According to MS-B86bl, Co1 Ni1 Zn1 Zr1 (space group No. 216) (+1% uniaxial strain along [111]) has a theoretical band gap E_g of 0.00 eV. According to PET-OMat-S (machine-learned potential), Al2 As3 Bi3 In4 (space group No. 156) has a ΔH_f of -0.04 eV per atom. At the r2SCAN level, MgLa2N2 (space group Fmmm) shows a unit-cell edge length a of 5.321 Å, a lattice constant b of 5.325 Å, a c-axis length of 13.77 Å, a density ρ of 5.620 g/cm^3, a mean nearest-neighbour (NN) spacing of 2.322 Å and an average distance from Mg to its 2 nearest neighbors of 2.225 Å. At the LDA level, zinc telluride shows a ΔH_f of -0.40 eV per atom. Measurements on ZnTe (F-43m) find a formation enthalpy of -30 kcal/mol, or -0.65 eV/atom (298 K). According to SCAN+rVV10, Ag2 Ba2 Bi2 S1 Se5 (space group No. 6) (remark: doubtful) has a hole eff. mass (directional harmonic avg.) of 1.224 mₑ. At the PBEsol level, Mg1 Pd2 Zr1 (space group No. 123) (remark: without LO-TO splitting) shows a highest phonon wavenumber at q = 0 (without LO–TO splitting) of 266 cm^-1. At the HSE06 level, Cu1 Sr2 (space group No. 139) shows a theoretical band gap E_g of 0.00 eV. At the PBEsol level, C1 Ta1 Ti1 (space group No. 157) shows a wavenumber of the lowest-lying optical phonon at the Brillouin zone centre (negative if imaginary) of 120.5 cm^-1, a phonon-induced electrical resistivity parallel to the basal plane at 300 K of 97.16 μΩ·cm, a c-axis electron-phonon resistivity at 300 K of 85.49 μΩ·cm, an electron-phonon mass enhancement parameter λ of 0.465 and a 300 K electron mean free path of 2.861 nm. At the r2SCAN level, TiCrRu5Ir (space group Amm2) (at 16 GPa) shows a density of states N(E) averaged over approximately E_F ± 0.2 eV of 0.929 states/eV per atom. According to EAM (force field), Cu2 Ta1 (space group No. 69) (remark: doubtful: it relaxed to a cell whose proportions differ from the given one's by over 8%) has a G_VRH of 42.85 GPa, an E_VRH of 114.7 GPa, a max. Γ phonon freq. (computed cell) of 245.3 cm^-1, a VRH Poisson's ratio of 0.339, a longitudinal wave speed c_L in a polycrystal of 3.730 km/s and a v_t (polycrystal) of 1.842 km/s. According to rVV10, Ge2 S3 Te1 (space group No. 31) has a wavenumber of the lowest-lying optical phonon at the Brillouin zone centre (negative if imaginary) of -25.21 cm^-1. According to vdW-DF3-opt2, Ag3 Ge1 (space group No. 221) has a volume per atom of 17.4 Å^3/atom. At the r2SCAN level, Ge1 N8 Si5 (space group No. 216) (+0.8% uniaxial strain along [111]) shows a wavenumber of the lowest-lying optical phonon at the Brillouin zone centre (negative if imaginary) of 292.0 cm^-1, a lattice thermal conductivity (κ_xx + κ_yy + κ_zz)/3 at 300 K of 76.84 W/m·K, a phonon thermal conductivity κ_ph in the plane normal to c at 300 K of 76.51 W/m·K, a c-axis phonon thermal conductivity κ_ph at T = 300 K of 77.50 W/m·K and an isotopically pure lattice thermal conductivity κ_pure at 300 K, averaged over x, y and z of 81.70 W/m·K. According to PET-MAD-S 1.6 (machine-learned potential), MgAl2B2O7 (space group R32) has a volume per atom of 11.8 Å^3/atom. According to r2SCAN, Cd1 Hf1 N2 (space group No. 166) has a volume per atom of 12.7 Å^3/atom. According to PET-MAD-S 1.6+D3(BJ) (machine-learned potential), Fr1 Lu1 S2 (space group No. 194) has a volume per atom of 28.2 Å^3/atom.